r2SCAN gives N lattice diffusion in bcc W (remark: this method missed its lab check) an E_mig (interstitial N) of 0.82 eV.

PBEsol gives perovskite BaZrO3 with 1 Al for Zr and 1 Nb for Zr in 8 formula units (lowest arrangement found, stress-free, space group Pm-3m, pseudocubic axes a ≤ b ≤ c, single domain at 0 K and fixed strain) (remark: not checked against measurements; its symmetry isn't settled) a ΔD/(ε0 ΔE) along c between E = ±1 MV/cm of 77.7, an electric-field-induced polarisation in the c direction at 1 MV/cm of 6.79 μC cm⁻² and an energy storage density at 1 MV/cm along c of 3.05 J/cm³.

PBEsol on HSE06 geometries gives Ni on Ti's site in rutile TiO2 (P42/mnm) (charge +2, spin 1, about Cs symmetry, nucleus: Ti with 6 O at 1.81 to 2.20 Å, 2.2 Å from the atom with the most spin) (remark: not checked against measurements; a lower, rearranged state exists; the ground state is unsure; not a gapped ground state in this method; the sign means little, as η is near 1) a quadrupole coupling constant eQV_zz/h for titanium-47 of -20.8 MHz.

r2SCAN predicts that a Zn atom (bonded to 4 O; to 5 O without the defect; 2.57 Å from the defect) at an O vacancy (charge +2; the missing O was bonded to 4 Zn; nearest metals Zn at 2.2 Å, Zn at 2.2 Å, Zn at 2.3 Å, Zn at 2.6 Å and In at 2.9 Å) in indium zinc oxide (amorphous, 1 In per 5 Zn) (remark: such values missed their lab check; a learned potential made the glass) has a ⁶⁷Zn quadrupolar coupling constant C_Q of 19.2 MHz and a quadrupole asymmetry parameter η of 0.74.

LAK on r2SCAN geometries predicts that a Zn atom (bonded to 5 O at 2.03 to 2.12 Å) in amorphous mixed oxide of indium, gallium and zinc in the atomic proportions 2:3:1 (quenched structure 3, no defects) (remark: such values missed their lab check; a learned potential made the glass) has a ⁶⁷Zn quadrupolar coupling constant C_Q of 19.2 MHz.

rev-vdW-DF2 gives AlH(CH3)2 adsorbed on Al/Rh-terminated RhAl(110) precovered with 3.0 PF3 per nm² (1.01 nm² cell) (remark: this method missed its lab check on clean surfaces; a bond is so stretched that an adsorbate may be little more than its pieces) a coverage-induced change in adsorption energy from the clean surface (positive if weaker) of 0.25 eV.

ωB97X-D3(BJ) gives gaseous SiHCl(N(CH3)2)2 a net dipole moment of 2.28 D.

RPBE gives Ti on the Si site at the tetragonal WSi2(110)/Si-terminated 3C-SiC(111) coincidence interface (solute coverage 1 atom per 0.71 nm², 4:9 coincidence cell, 0.2° rotation, SiC strained -1.7% and -2.5%) (remark: the same calculation in r2SCAN missed its lab check; an idealized interface, with no sites tried inside the SiC; includes a transfer of charge that parted faces wouldn't have) a Rice-Wang change in cleavage work per impurity atom (negative when embrittling), impurity left on the SiC side of the cleaved interface of 1.66 eV.

LAK on r2SCAN geometries gives an O atom (bonded to 1 In and 2 Ga; 3.60 Å from the defect) at an O vacancy with one H 2.9 Å away (charge -1; as H on metal; the missing O was bonded to 4 Ga; the metals nearest to the vacant site are Ga at 1.4 Å, Ga at 1.5 Å, Ga at 2.4 Å, Ga at 3.5 Å and Ga at 3.8 Å) in indium gallium oxide (amorphous, 1 In per 5 Ga) (remark: such values missed their lab check; a learned potential made the glass; metals trap two of the electrons, and in HSE06 such forms are almost never as stable as charge +1) a ¹⁷O quadrupolar coupling constant C_Q of 5.27 MHz.

r2SCAN gives the aluminum-sulfur pair (Al_Ge–S_Ge) in Ge (germanium) (spin state with total moment 0 μB for defect charge +1 and 1 μB for defect charge 0) (remark: depends on the cell's size; this method missed its lab check) a (+1/0) CTL above the VBM of 0.27 eV and a donor ionization energy (+1/0) of 0.17 eV.

RPBE predicts that Au segregated to the coincidence interface between Mo(110) and Ru(0001) (one impurity atom per 1.05 nm², near-coincidence match of 15:16 surface cells, in-plane rotation 24.7°, misfit accommodated by straining the ruthenium 3% and 0.9%) (remark: not checked against measurements; an idealized interface, with no sites tried inside the Ru) has a minimum segregation energy over all sites, relative to a substitutional site in bulk Mo (negative if bound) of -0.69 eV.

r2SCAN+rVV10 gives tetragonal (P42/nmc) HfO2:N,F with anion-site concentrations of 1.56% N and 1.56% F (variable-cell relaxation to zero stress, Hf32O62NF supercell) an average bond length of Hf of 2.137 angstrom.

HSE06 gives substitutional chromium on the aluminum site (Cr_Al) in AlN (aluminium nitride) (charge +1, spin 1, about C3v symmetry, nucleus: Cr with 4 N at 1.86 to 1.89 Å, part of the defect and with the most spin) (remark: not checked against measurements) a CQ(⁵³Cr) of -0.28 MHz.

HSE06-D3(BJ)//r2SCAN+rVV10 predicts that the etch step (*Ge)SiF3 + HF(g) + H2O(g) → *GeH + H2O(g) + SiF4(g) (HF breaking the last Si-Ge back bond, with H2O as the proton's relay; once the site has reacted with 2 HF) on H-terminated Si0.5Ge0.5(100)-(2×1) surface with one H per dimer atom (starting geometry around one Si atom: Si-F bonds of 1.58, 1.59 and 1.59 Å, Si-Ge bond of 2.37 Å, in a cell of 1.22 nm²) (remark: not checked against measurements; one random arrangement of the alloy) has a joint adsorption energy of both molecules prior to reaction, with negative values for bound states of -0.76 eV, an overall reaction energy, separated reactants to separated products of -1.13 eV, a reaction energy from the separated reactants to the adsorbed products, before desorption of -1.66 eV and a desorption energy (E_des) of both product molecules of 0.53 eV.

r2SCAN predicts that In migration by the vacancy mechanism in C (Fd-3m) (path: the lowest for long-range travel, on C's site, paired with a vacancy of C, charge -2) (remark: depends on the cell's size; this method missed its lab check) has a migration volume ΔVm = ∂Em/∂P of 6.2 Å^3, a biaxial strain sensitivity of the activation energy for migration, (001) plane, tension positive, signed minimum over orientations of -522 meV/%, a maximum ∂Em/∂ε_biax over orientations, (001) plane, tensile strain positive of 102 meV/%, a lowest (signed) strain coefficient of the migration energy among orientations, under uniaxial tension along [110] of -257 meV/% and a maximum strain derivative of the migration barrier over orientations, uniaxial stress along [110] (tensile strain positive) of 290 meV/%.

TASK predicts that an interstitial O atom near the interface of HfO2 with GaN(0001) (3.5 Å into amorphous HfO2 from interface 1 (Ga face, (0001), of GaN against HfO2), bonded to 3 Hf + 1 O at charge 0 and to 4 Hf at charge -2) (remark: one site in one model; a metastable level in HSE06; includes a wider rearrangement of the stack; not converged with the cell's size; the same calculation in HSE06 missed its lab check) has a 0/-1 trap level above the GaN valence band edge of 0.48 eV and a -1/-2 trap level above the GaN valence band edge of 0.06 eV.

r2SCAN gives the fluorine-phosphorus pair (F_S–P_S) in 2H-moly disulfide (P6_3/mmc, No. 194) (2H polytype, experimental lattice constants, charge state 0) (remark: such values missed their lab check, which had only other elements) a ΔEB(S 2p) w.r.t. perfect bulk (initial-state approx., 1 atom, 5.6 Å from defect center) of 0.16 eV.

harmonic transition-state theory on r2SCAN+rVV10//rev-vdW-DF2 gives the reaction Mo(CH2CHCH2)Cp(CO)* → Mo(CH2CHCH2)(Cp)* + CO* on Mo(321) (remark: the same calculation in rev-vdW-DF2 missed its lab check on barriers; an adsorbate's ring lies on the surface, and has nearly left its metal; the barrier may be too low, as DFT didn't follow the whole path) a log10 of the rate constant of the forward reaction in s⁻¹ at 200 °C of 4.2, a log10 of the rate constant of the forward reaction in s⁻¹ at 300 °C of 5.8 and a log10 of the rate constant of the forward reaction in s⁻¹ at 400 °C of 6.9.

optB88-vdW//rev-vdW-DF2 predicts that the elementary step WOCl4* → WCl4* + O* on Si-terminated WSi2(112) (tetragonal phase) at an initial O* coverage of 12.1 nm⁻² (1.24 nm² of surface per periodic cell) (remark: the same calculation in rev-vdW-DF2 missed its lab check on clean surfaces' barriers; the barrier may be far too high, as the path may not begin at the reactant's lowest pose; the surface itself rearranges; the layer rearranges into a higher form than its reference, and a lower one may exist; may include a further rebuilding of the surface; it binds differently on the clean surface) has a change in transition-state energy from the clean surface, with both energies relative to the gas of 1.95 eV.

transition-state theory on rev-vdW-DF2//r2SCAN+rVV10 gives the reaction N-TiCl3* + N2H4 → N-TiCl2(NHNH2)* + HCl (co-reactant's ligand exchange; following N-H* + TiCl4 → N-TiCl3* + HCl; the grafted Ti is bonded to one N and two NH of the surface) on TiN(111), with a full layer of NH in the places of the next N (0.93 nm² cell) (remark: r2SCAN+rVV10 missed its lab check on barriers; the products lie above the transition state) a log10 of the reaction rate per free site in s⁻¹ from the gas at 1 Torr and 200 °C of -3.3, a log10 of the reaction rate per free site in s⁻¹ from the gas at 1 Torr and 300 °C of -2.3, a log10 of the reaction rate per free site in s⁻¹ from the gas at 1 Torr and 400 °C of -1.6, a base-10 logarithm of the rate constant (s⁻¹) at 100 °C, with the adsorbed state as the initial state of -5.7, a base-10 logarithm of the rate constant (s⁻¹) at 200 °C, with the adsorbed state as the initial state of -1.7 and a base-10 logarithm of the rate constant (s⁻¹) at 300 °C, with the adsorbed state as the initial state of 0.9.

r2SCAN ΔSCF on HSE06 geometries gives a Ge atom (bonded to 1 Si at 2.41 Å and 2 Ge at 2.46 to 2.53 Å; 2.0 Å from the defect's centre; 4.8 Å into the Si0.5Ge0.5 from the interface) at a Ge vacancy (charge -1; spin moment 1 μB; 3.5 Å into the Si0.5Ge0.5 from the interface) in a stack of pseudomorphic Si0.5Ge0.5 on Si(001) (remark: atoms' shifts narrowly missed their lab check; one small model of the interface; the mean of any spin-split line) a Ge 2p BE shift vs. the same atom without the defect of -0.77 eV.

LAK ΔSCF on r2SCAN geometries predicts that a Hf atom (bonded to 6 O at 2.04 to 2.50 Å and 1 N at 2.22 Å; bonded to the added N; 3.0 Å into the amorphous HfO2 from the electrode's outer plane) at interstitial N (0.9 Å outside the electrode's outer plane) in a stack of amorphous HfO2 between Pt(111) electrodes (remark: atoms' shifts narrowly missed their lab check; one small model of the interface; the stack has a lower, rebuilt form; the shift's zero is unsure by a few tenths of an eV; the frozen core made Hf's shifts 21% too large in test molecules) has a Hf 4f binding energy shift with respect to the average in defect-free amorphous HfO2 at 3–5.5 Å from the metal of -0.32 eV.

r2SCAN on HSE06 geometries predicts that the lithium-zirconium pair (Li_Ga–Zr_Ga) in β-gallium sesquioxide (charge +1, spin 1, on the Ga site with 4 O at a mean 1.84 Å and the Ga site with 6 O at a mean 2.00 Å, about C1 symmetry, nucleus: Ga with 4 O at 1.81 to 1.89 Å, 3.54 Å from the atom with the most spin) (remark: the sign means little, as η is near 1) has a nuclear quadrupole coupling constant (NQCC) of gallium-69 of -21.7 MHz.

harmonic transition-state theory on RPBE//rev-vdW-DF2 predicts that the reaction Si2Cl6* → 2 SiCl3* on Co/Si-terminated CoSi(100) precovered with 2.6 Me-amd per nm² (1.56 nm² cell, Me-amd: N,N'-dimethylacetamidinate) (remark: the barrier may be too high, as the path starts above the reactants' lowest state; the barrier may be too low, as DFT didn't follow the whole path; may be too fast, as any rise to the separated fragments isn't counted) has a log10 γ (reaction probability per gas-phase collision with the surface, no blocking by the layer, 300 °C) of -28.6.